| Crystal | Symmetry | Functional | Result | measured |
|---|---|---|---|---|
| Bi2CoSnO6 | #14 | r2SCAN+U+rVV10 | calculated smallest valence-to-conduction band separation at the same k-point 2.65 eV | - |
| CdBeO2 | #92 | r2SCAN | calculated smallest valence-to-conduction band separation at the same k-point 1.91 eV | - |
| LaBO3 | #160 | HSE06 | calculated smallest valence-to-conduction band separation at the same k-point 6.39 eV; density 5.33 g/cm^3; formation energy with respect to competing phases 87 meV/atom | LaBO3 (high-temperature monoclinic, P21/m): density 5.12 g/cm³ (X-ray density) |
| GeO | #14 | HSE06 | calculated smallest valence-to-conduction band separation at the same k-point 2.26 eV; calculated band-gap energy (incl. SOC) 2.26 eV | - |
| Fr5InTe4 | #5 | HSE06 | calculated smallest valence-to-conduction band separation at the same k-point 2.04 eV | - |
| CsAl(PO4)F | #143 | HSEsol | calculated smallest valence-to-conduction band separation at the same k-point 6.77 eV; density 3.14 g/cm^3; formation energy with respect to competing phases 6 meV/atom | - |
| CoAuO2 | #194 | HSE06 | calculated smallest valence-to-conduction band separation at the same k-point 2.40 eV | - |
| Li4BaAl2P4 | Immm | r2SCAN | calculated smallest valence-to-conduction band separation at the same k-point 1.16 eV | - |